Within r²SCAN with hybrid band edges, a film of Al₀.₇Ta₀.₃O₁.₈ on 4H-SiC (remark: a learned potential made the glass; this method failed a lab check: barrier for electrons) is found to have an E_c(insulator) - E_c(semiconductor) of 0.789 eV.

Within r²SCAN+rVV10 with HSE06 band edges, Pm-3m MgPd(110) on Cmc21 Bi2SiO5(110) (remark: this method failed a lab check: a barrier's change between two metals on one substrate) is found to have an E_c − E_F at the interface of 0.09 eV.

a CoSi₂(110) contact to 1L-PbI₂ was studied in r²SCAN+rVV10 with HSE06 band edges (remark: this method failed a lab check: a barrier's change between two contacts, against spectra), where its E_c − E_F at the interface equals 0.394 eV.

Within r²SCAN with HSE06 band edges, PtSi on top of InGaP₂(001) (remark: this method failed a lab check: a barrier's change between two contacts on one III–V crystal; this method failed a lab check: a barrier's change between two nitrides or other such compounds on Si or Ge) is found to have an E_c − E_F at the interface of 0.99 eV and an E_F − E_v at the interface of 0.74 eV.

Within r²SCAN with HSE06 band edges, Cr on Cd2SeTe(001) (remark: this method failed a lab check: a barrier's change between two contacts on one III–V crystal; this method failed a lab check: a barrier's change between two nitrides or other such compounds on Si or Ge) is found to have an E_c − E_F at the interface of -0.32 eV and an E_F − E_v at the interface of 1.41 eV.

a Ta(110) contact to 1L-Bi₂Se₃ was studied in r²SCAN+rVV10 with HSE06 band edges (remark: the sheet didn't stay whole; this method failed a lab check: a barrier's change between two contacts, against spectra), where its E_c − E_F at the interface equals -0.515 eV.

the orthorhombic Ni₂Ge(101)/cubic PbSe(111) contact was studied in r²SCAN+rVV10 with HSE06 band edges (remark: this method failed a lab check: a barrier's change between two metals on one substrate), where its E_c − E_F at the interface equals -0.08 eV.

the TiSi₂(010) (Fddd)/tetragonal PbClF(001) contact was studied in r²SCAN+rVV10 with HSE06 band edges (remark: this method failed a lab check: a barrier's change between two metals on one substrate), where its E_c − E_F at the interface equals 0.36 eV.

the fcc Co(100)/orthorhombic Bi₂SiO₅(100) contact was studied in r²SCAN+rVV10 with HSE06 band edges (remark: this method failed a lab check: a barrier's change between two metals on one substrate), where its E_c − E_F at the interface equals 1.22 eV.

TaNi₂ on top of AlGaN₂(0001) was studied in r²SCAN with HSE06 band edges (remark: this method failed its lab check), where its E_c − E_F at the interface equals 1.51 eV and its E_F − E_v at the interface equals 2.67 eV.

Within r²SCAN with hybrid band edges, a film of Al₀.₇Ga₀.₃O₁.₅ on 1L-WSe₂ (remark: a learned potential made the glass; this method failed its lab check) is found to have an E_c(insulator) - E_c(semiconductor) of 0.235 eV.

the hexagonal NiAs(101̄0)/cubic PbS(110) contact was studied in r²SCAN+rVV10 with HSE06 band edges (remark: this method failed a lab check: a barrier's change between two metals on one substrate), where its E_c − E_F at the interface equals -0.07 eV.

amorphous Ti0.9Ta0.1O2.05 on GaN was studied in r²SCAN with hybrid band edges (remark: a learned potential made the glass; this method failed a lab check: barrier for electrons), where its E_c(insulator) - E_c(semiconductor) equals 0.624 eV.

amorphous Al0.5Ca0.5O0.91N0.23 on Si3Ge was studied in r²SCAN with hybrid band edges (remark: a learned potential made the glass; this method failed its lab check), where its E_c(insulator) - E_c(semiconductor) equals 1.662 eV.

Within r²SCAN+rVV10 with HSE06 band edges, the orthorhombic W₂C(010)/antifluorite Be₂C(111) contact (remark: this method failed a lab check: a barrier's change between two metals on one substrate) is found to have an E_c − E_F at the interface of 1.19 eV and an E_F − E_v at the interface of 0.72 eV.

Pt(001)/NaTaO₃(010) was studied in r²SCAN+rVV10 with HSE06 band edges, where its E_c − E_F at the interface equals 1.34 eV.